Formula & Functional & Adatom–Cl bond length (shortest) at the lowest-barrier diffusion transition state [Å] & Transition-state height above the clean surface's topmost atom, for the lowest-barrier hop [Å] & net Bader charge at the saddle point of the lowest-energy hopping path [e] & Absolute value of the Hirshfeld-projected spin moment on the adatom, easiest-hop TS [Bohr magnetons] \\
\hline
Zn/Cl/Si(100)-(2×1) (single Zn adatom, one Cl per dimer atom) & r2SCAN+rVV10 & 3.13 & 0.71 & 0.14 & 0.00 \\